First-principles data

According to PBEsol+D3(BJ), zinc-blende gallium bismuthide (uniaxially strained by +0.8% along [001]) (remark: doubtful: the k-mesh, or the interpolation on it, may be too coarse) has a N(E) within ~0.2 eV of EF of 0.085 states/eV per atom.

At the rSCAN level, PbSiGe2 (P-4m2) (+1.5% [100]/[001] shear strain) shows a N(E) within ~0.2 eV of EF of 0.055 states/eV per atom.

According to RPBE, Ta2Nb2C2TeS (Pmm2) (uniaxially strained by +2% along [010]) has a N(E) within ~0.2 eV of EF of 0.404 states/eV per atom and a stress along the uniaxial loading direction (positive for tension) of 5.487 GPa.

According to r²SCAN, TaNb2P3 (I4/mmm) has a N(E) within ~0.2 eV of EF of 0.736 states/eV per atom.

According to PBE, FeCoB2 (I-4m2) (under biaxial strain of -2.25% in the (001) plane, other dimensions fixed) has a N(E) within ~0.2 eV of EF of 0.526 states/eV per atom, a spin polarisation near the Fermi level of -45.02 %, a max. atomic spin moment ms of 1.500 μB, an energy difference ΔE with respect to the unstrained lattice of 16.84 meV per atom and a ⟨σ∥⟩ (tension positive) of -15.65 GPa.

According to PBE, CaF2-type nickel disilicide has a N(E) within ~0.2 eV of EF of 0.304 states/eV per atom, an average electron speed at the Fermi level of 6.818 10⁵ m/s, an isotropic shear modulus μ (Hill approximation) of 47.36 GPa, a Young's modulus (Voigt–Reuss–Hill average) of 128.1 GPa, an elastic stiffness constant C11 of 181.3 GPa and an elastic stiffness constant C12 of 127.0 GPa.

According to PBE, niobium phosphide (Fm-3m) (remark: doubtful) has a N(E) within ~0.2 eV of EF of 0.752 states/eV per atom and an average electron speed at the Fermi level of 6.643 10⁵ m/s.

According to PBEsol, W4Cr (R-3m) (-3% isotropic strain within the (11-20) plane) has a N(E) within ~0.2 eV of EF of 0.553 states/eV per atom, an energy difference ΔE with respect to the unstrained lattice of 49.12 meV per atom and a ⟨σ∥⟩ (tension positive) of -18.54 GPa.